First-principles data

* InGaZnO₄ in the amorphous phase, In atom (bonded to 6 O; 4.00 Å from the defect) at interstitial H (charge -1; as H on metal; nearest metals In at 1.7 Å, Ga at 1.9 Å, Ga at 2.9 Å, In at 3.4 Å and In at 3.5 Å): r²SCAN (remark: such values missed their lab check, which had only other elements; a learned potential made the glass; usually not the lowest form at this charge) ¹¹⁵In C_Q -169 MHz, quadrupolar asymmetry parameter η_Q 0.55